DFT results

[r2SCAN+rVV10] individual Ag adatom on Cu(111) at +1.5% (tensile) in-plane biaxial strain: distance to the nearest Cu atom (at the easiest hop's saddle) = 2.48 Å, height above the clean surface's outermost atom (at the easiest hop's saddle) = 2.03 Å, Bader charge (at the easiest hop's saddle) = 0.01 e, magnitude of its Hirshfeld spin moment (at the easiest hop's saddle) = 0.00 μB